When the gas-phase DEA reaction IrH2Cl2 + e⁻ → IrHCl2⁻ + H is calculated with ωB97M-V//ωB97X-D3(BJ) (remark: not checked against measurements), the thermodynamic threshold energy at 0 K is -0.30 eV.
We ran ωB97M-V//ωB97X-D3(BJ) on the gas-phase dissociative ionization e⁻ + GaH2(OH) → GaH2⁺ + OH + 2 e⁻ (remark: not checked against measurements) and found that its thermodynamic threshold energy at 0 K is 11.52 eV.
We ran r2SCAN-D4//ωB97X-D3(BJ) on the gas-phase dissociative ionization e⁻ + Ru(cod)(CO) → Ru(cod)⁺ + CO + 2 e⁻ (cod: 1,5-cyclooctadiene) (remark: not checked against measurements) and found that its thermodynamic threshold energy at 0 K is 8.14 eV.
When the gas-phase ion-pair formation e⁻ + Ru(cod)(CO) → Ru(cod)⁻ + CO⁺ + e⁻ (cod: 1,5-cyclooctadiene) is calculated with ωB97M-V//ωB97X-D3(BJ) (remark: not checked against measurements), the thermodynamic threshold energy at 0 K is 15.69 eV.
When the gas-phase ion-pair formation e⁻ + Si(NMe2)(OH) → Si(NMe2)⁺ + OH⁻ + e⁻ is calculated with PBE0-D3(BJ)//ωB97X-D3(BJ) (remark: not checked against measurements), the thermodynamic threshold energy at 0 K is 9.90 eV.
When the gas-phase dissociative ionization e⁻ + ZrH3Cl → ZrH2Cl + H⁺ + 2 e⁻ is calculated with PBE0-D3(BJ)//ωB97X-D3(BJ) (remark: not checked against measurements; a structure keeps a stray imaginary mode), the thermodynamic threshold energy at 0 K is 16.56 eV.
When dissociative electron capture by gaseous SnF$_2$(OH) to give SnF(OH)⁻ and atomic fluorine is calculated with CCSD(T)//ωB97X-D3(BJ) (remark: not checked against measurements), the thermodynamic threshold energy at 0 K is 1.92 eV.
We ran PBE0-D3(BJ)//ωB97X-D3(BJ) on the gas-phase dissociative ionization e⁻ + IrMeCl → IrMe⁺ + Cl + 2 e⁻ (remark: not checked against measurements; a ground state's spin is unsure) and found that its thermodynamic threshold energy at 0 K is 11.62 eV.